r2SCAN predicts that InGa2Sb3 (space group Cm, no. 8) has a formation energy of -0.22 eV per atom.
r2SCAN predicts that TiVSi4 (space group P21/m, no. 11) has a formation energy of -0.39 eV per atom.
LDA gives Sr2H3I (space group P-3m1) (remark: doubtful: it includes the strain energy of another functional's geometry) a formation energy of -1.08 eV per atom.
PET-MAD-S 1.6 (machine-learned potential) predicts that Ga2NP (space group R3m, no. 160) has a formation energy of -0.31 eV per atom.
PBE+D3(BJ) gives InGaSSe (space group P3m1, no. 156) a formation energy of -0.55 eV per atom.
PBE gives zinc-blende SiGe (space group F-43m) a formation energy of 0.03 eV per atom.
PBE gives TiNiSi4 (space group R-3m, no. 166) a formation energy of -0.34 eV per atom.
PET-OMat-S (machine-learned potential) gives In4AlP3As2 (space group R3m) a formation energy of -0.27 eV per atom.
PBEsol+D3(BJ) gives Ag3SbO4 (space group P-43n) (remark: doubtful: it includes the strain energy of another functional's geometry) a formation energy of -0.48 eV per atom.
rSCAN predicts that WGeSi (space group I4mm) (remark: doubtful: it includes the strain energy of another functional's geometry) has a formation energy of -0.07 eV per atom.
PBE+rVV10L gives SrCaPt6O8 (space group Pm-3, no. 200) (remark: doubtful: it includes the strain energy of another functional's geometry) a formation energy of -1.12 eV per atom.
PBEsol gives RbAuS (space group Cmcm, no. 63) a formation energy of -0.74 eV per atom.